Hf0.5Zr0.5O2:Ca (3.12 cat%) in the monoclinic P21/c phase with compensating V_O on 1.56% of sites, epitaxially strained to the (001) plane of the polar phase at -2% biaxial strain, in its own lowest-energy orientation, single Zr16Hf15CaO63 SQS
functional: r2SCAN+rVV10
O effective coordination number: 3.4
average bond length of O: 2.115 Å

the gas-phase reaction LuI3 → LuI2 + I
functional: a collision-limit estimate on ωB97M-V//PBE0-D3(BJ)
remark: not checked against measurements
upper-bound log10 k(p→∞) at 200 °C, with k in s⁻¹: -22.6
upper-bound log10 k(p→∞) at 300 °C, with k in s⁻¹: -15.6
upper-bound log10 k(p→∞) at 400 °C, with k in s⁻¹: -10.8